Calculated properties

1. Ge1 S5 Sc6 (C2/m): HSE06 theoretical energy band gap 0.00 eV
2. Sb1 Sc2 Te1 (R3̄m): HSE06 theoretical energy band gap 0.00 eV
3. Pd3Cu7 (C2/m), (100) surface, 12.9 Å film: r²SCAN theoretical energy band gap 0.00 eV
4. Ca3 Ge1 Si1 Sr1 (Pm): B3PW91 theoretical energy band gap 1.27 eV
5. ordered MnAs₀.₅Sb₀.₅ (P6̄m2): LDA theoretical energy band gap 0.00 eV
6. Hf1 S6 Sn1 Ti1 (R3), two-dimensional crystal, 1L: MS1 theoretical energy band gap 0.97 eV
7. Al1 Ir2 Zn1, (110)-oriented film, roughly 13 angstroms thick: HSE06 theoretical energy band gap 0.00 eV
8. La1 Ni2 Sc1 Si2 (P3̄m1), (112̄0)-oriented surface, thickness t = 6.2 Å: HISS theoretical energy band gap 0.00 eV